DFT results

## In2GaAlO6 (R3), +2.4% uniaxial strain along [1-100]
DFT-PBE results
lattice constant a: 5.347 Å
lattice constant c: 13.74 Å
density: 6.294 g/cm³
mean distance to the nearest neighbour: 1.976 Å
shortest distance from Al to its first shell of neighbours: 1.896 Å
longest distance from Al to its first shell of neighbours: 2.063 Å

## ordered NiGe0.5Si0.5 (Pmc21)
DFT (LDA) results
lattice constant a: 3.362 Å
lattice constant b: 5.599 Å
lattice constant c: 5.183 Å
density: 7.424 g/cm³
mean distance to the nearest neighbour: 2.273 Å
shortest distance from Si to its first shell of neighbours: 2.250 Å

## ordered Ga0.5Al1.5O3 (R3)
DFT-PBE results
lattice constant a: 4.872 Å
lattice constant c: 13.24 Å
density: 4.513 g/cm³
mean distance to the nearest neighbour: 1.887 Å

## intermetallic Tm2Ni3Al9 (Cmcm)
DFT-PBE results
lattice constant a: 12.79 Å
lattice constant b: 7.478 Å
lattice constant c: 9.220 Å